r2SCAN+rVV10 predicts that a surface Ru atom (bonded to H and 9 Ru; 1.2 Å below the adsorbate-free surface's top heavy atom) beside the adsorbed product of the step H2O → OH* + H* (H2O dissociates at a bond to H) on Ru(0001), with a quarter layer of O in hcp hollows (2×2) (coverage 0.99 per nm²) (remark: the product may have lower forms) has a ruthenium–hydrogen bond length of 1.87 angstrom, a smallest bonded Ru–Ru distance of 2.56 angstrom and a longest Ru–Ru bond length of 2.75 angstrom.

r2SCAN+rVV10 gives a surface Ru atom (bonded to H, 6 Al and 4 Ru, and to Al of the adsorbate; 0.1 Å above the adsorbate-free surface's top heavy atom) beside reacted AlHMe2 (split into C2H6Al (on Ru) and H (on Ru)) on bare (110) face of RuAl (coverage = 1.00/nm2) (remark: other products may be lower) a ruthenium–hydrogen bond length of 1.77 angstrom, a min. Ru-Al bond distance of 2.58 angstrom, a max. Ru-Al bond distance of 2.63 angstrom, a smallest bonded Ru–Ru distance of 2.90 angstrom, a longest Ru–Ru bond length of 3.09 angstrom and a d(Ru–Al_ads) of 2.46 angstrom.

r2SCAN+rVV10 gives a Ru atom (in C7H10Ru; bonded to H and 5 C, and to 2 Si of the surface) of the adsorbed product of the step Si-H* + Ru(EtCp)(dmpd) → Si-Ru(EtCp)* + Hdmpd (dmpd = 2,4-dimethylpentadienyl) on H–Si(100)(2×1) with one Si–H bond per dimer atom (coverage = 0.85/nm2) (remark: the product may have lower forms) a ruthenium–hydrogen bond length of 1.72 angstrom, a min. Ru-C bond distance of 2.12 angstrom, a max. Ru-C bond distance of 2.21 angstrom, a shortest Ru–Si bond length to the surface of 2.41 angstrom, a longest Ru–Si bond length to the surface of 2.50 angstrom and a vertical distance above the highest heavy atom of the adsorbate-free surface of 2.1 angstrom.

r2SCAN+rVV10 predicts that a Ru atom (bonded to H and 10 C) of intact adsorbed Ru(EtCp)2 on bare Ir(111) (coverage 0.98 per nm²) (remark: partly dissociated, with a bond stretched by over 18%; at best metastable, as a reacted form is lower) has a ruthenium–hydrogen bond length of 1.77 angstrom, a min. Ru-C bond distance of 2.17 angstrom, a max. Ru-C bond distance of 2.23 angstrom and a vertical distance above the highest heavy atom of the adsorbate-free surface of 3.9 angstrom.

r2SCAN+rVV10 predicts that a Ru atom (bonded to H and 9 C, and to Si of the surface) of intact adsorbed RuCp2 on clean (0001) surface of β-Si3N4 (coverage = 0.67/nm2) (remark: the surface is metastable, as it has a lower form; partly dissociated, with a bond stretched by over 18%) has a ruthenium–hydrogen bond length of 1.99 angstrom, a min. Ru-C bond distance of 2.16 angstrom, a max. Ru-C bond distance of 2.42 angstrom, a d(Ru–Si_surf) of 2.57 angstrom and a vertical distance above the highest heavy atom of the adsorbate-free surface of 2.2 angstrom.